Task: estimate the GGA-PBEsol result for Ba$_2$Au$_2$Zn (Immm) (in the Ba$_2$Rh$_2$Zn lattice).
Answer: λ$_e$-ph 0.486 and electronic MFP λ$_e$ (T = 300 K) 5.295 nm